Computed values

PBEsol+D3 run on ordered In0.6Ga0.4N (#8), substitutional silicon impurity at the nitrogen site (site 2 of 5), 1 in 15 (remark: doubtful: it includes the strain energy of another functional's geometry) finished: substitution energy E_sub = 3.51 eV
r2SCAN+SOC run on ordered GaP0.8Sb0.2 (#8) (remark: doubtful: it includes the strain energy of another functional's geometry) finished: ΔE_f = -0.43 eV/atom
vdW-DF2 run on Zr5NbC5 (#12) finished: N(E) within ~0.4 eV of E_F = 0.349 states/eV per atom
mBEEF run on NiV2O6(001) surface (#15), 10.6 Å film finished: E_vac − E_VBM = 8.45 eV
DFT-PBEsol run on In3SbTe2(100) surface (#71), 4.3 Å film finished: work function Φ = 4.38 eV
DFT-r2SCAN run on Cd3HgSeTe3 (#1), substitutional gallium impurity at the cadmium site (site 3 of 3), 1 in 12 finished: a = 4.594 Å, b-axis lattice constant = 7.889 Å, lattice parameter c = 7.886 Å, average of the 4 shortest interatomic distances from the doping site = 2.614 Å, atomic volume change ΔΩ/Ω_0 = -0.136 %
GAM run on ordered Cd0.6Zn0.4Se (#8) finished: ΔE_f = -0.53 eV/atom
vdW-DF-cx run on Ru4Ni(001) surface (#71), 13.1 Å film finished: work function Φ = 4.27 eV